TaW₄S₉Te (R3m), v_{S} (q = 0) center (site 6 of 9), 45 atoms/cell by r2SCAN → N(E) within ~0.4 eV of E_F 0.101 states/eV per atom
Zr₃AlN (Cmcm) by r2SCAN-L → N(E) within ~0.4 eV of E_F 0.596 states/eV per atom
Zr₃W₃Al₂C₄ (P3̄m1) by SG4 → N(E) within ~0.4 eV of E_F 0.371 states/eV per atom
Sc₃As₂ (Pnma), v_{As} (q = 0) center (7-fold site), 40 atoms/cell by r2SCAN+D3(BJ) → N(E) within ~0.4 eV of E_F 0.764 states/eV per atom
Sc₅Al₃ (C2/m), Ga_{Al} center (next to 12 Sc), 1 out of 12 by r2SCAN → N(E) within ~0.4 eV of E_F 0.932 states/eV per atom
Y₂CoIr₂Rh (C2/m) by LDA → N(E) within ~0.4 eV of E_F 0.912 states/eV per atom, energy of mixing ΔE_mix (reference states: Y₂Ir₃Rh and Y₂Co₃Rh, both in space group R3̄m) -36.99 meV/atom
V₆MoFe (Pm3̄), neutral vanadium on the Mo site, 32 atoms/cell by HSE06 → N(E) within ~0.4 eV of E_F 0.790 states/eV per atom
PdNi₃GeSi₃ (R3), Pd_{Ni} (q = 0) center, 32 atoms/cell by HSE06 (remark: doubtful: the average over energy may be far from the value at the Fermi level itself, and can even change the other way) → N(E) within ~0.4 eV of E_F 0.276 states/eV per atom
SrCaF2 (R-3m), O substituting for F, 12.5% O by OFR2 (remark: doubtful: the average over energy may be far from the value at the Fermi level itself, and can even change the other way) → N(E) within ~0.4 eV of E_F 0.279 states/eV per atom
Hf₂CN (I4₁/amd), S_{N} center, 1 out of 8 by r2SCAN → N(E) within ~0.4 eV of E_F 0.217 states/eV per atom
Zr₂TaS₆, sheet by HSE06 (remark: doubtful) → N(E) within ~0.4 eV of E_F 0.309 states/eV per atom
LaCuO3 (R-3c) by MS-PBEl → N(E) within ~0.4 eV of E_F 0.239 states/eV per atom
La4GeP2Se (P2/m) by LDA → N(E) within ~0.4 eV of E_F 0.303 states/eV per atom
Mo₂ReSnS₈ (Cm) by mBEEF → N(E) within ~0.4 eV of E_F 0.093 states/eV per atom
CaPdRhGe₂ (I4̄m2), Caᵢ (q = 0) center, 25 atoms/cell by PBEsol → N(E) within ~0.4 eV of E_F 0.439 states/eV per atom
anticotunnite Mg₂Si, Al_{Si} center, 1 out of 16 by LDA → N(E) within ~0.4 eV of E_F 0.267 states/eV per atom